Simulation summary

Compound; Case; Theory; Remark; Quadrupole coupling C_Q of ⁷¹Ga [MHz]
amorphous Ga-Zn-O with Ga:Zn = 1:1; "Ga atom (bonded to 4 O; 3.78 Å from the defect) at an O vacancy holding one H (charge +1; as H on metal; the missing O was bonded to 2 Ga and 1 Zn; nearest metals Ga at 1.8 Å, Zn at 2.1 Å, Ga at 2.8 Å, Zn at 2.9 Å and Ga at 3.2 Å)"; HSE06 on r2SCAN geometries; "such values missed their lab check; a learned potential made the glass"; -6.4
amorphous In-Ga-O with In:Ga = 1:1; Ga atom (bonded to 4 O at 1.83 to 1.89 Å) (the lower in coupling of 2 such), melt-quench model no. 8, without defects; r2SCAN with semicore states; "such values missed their lab check; a learned potential made the glass; the sign means little, as η is near 1"; -17.8